First-principles data

- Zn2AsBr (I-42d): DFT-PBEsol lowest optical phonon frequency at Γ (imaginary shown as negative) 41.68 cm^-1
- ordered In0.5Al0.5P (P-4m2): PBEsol+D3(BJ)-ATM+SOC cell volume per atom 22.3 Å3/atom
- half-Heusler RhScTe, +0.75% biaxial strain in the (001) plane: rev-vdW-DF2 cell volume per atom 21.2 Å3/atom
- MoTa2Nb3 (Amm2): PET-OMat-S (machine-learned potential) bulk modulus B_0 188 GPa
- ZnCdInPN4 (Pc): HISS (remark: doubtful: it includes the strain energy of another functional's geometry) ΔE_mix vs. Pmn21 Zn2InPN4 and Pmn21 Cd2InPN4 9.485 meV per atom
- HfCdZnO4 (Amm2): MACE-MPA-0 (machine-learned potential) highest Γ-point phonon frequency of the simulation cell 708.4 cm^-1
- TiMoN2 (I41/amd), on the lattice of TiNbN2: MS1 mean density of states in a window of roughly ±0.2 eV centred on E_F 0.605 states/eV per atom
- TlHF2 (R-3m), -1% uniaxial strain along [0001]: DFT-r2SCAN energy difference ΔE with respect to the unstrained lattice 0.056 meV per atom, uniaxial normal stress (compression negative) -0.102 GPa
- AgCo2Sc (P4/mmm): HSE12s computed band gap E_g 0.00 eV
- NiYAs (P6_3/mmc): WC cell volume per atom 17.7 Å3/atom
- Zr3RhAl3Sn2 (P-62m): PBEsol+DMFT computed band gap E_g 0.00 eV
- PdSe2 (P2_1/c), +2% biaxial strain in the (001) plane: optB88-vdW computed band gap E_g 0.00 eV [experimental value: PdSe2 (orthorhombic, Pbca): band gap = 0.4 eV (polycrystal, thermal gap, p-type)]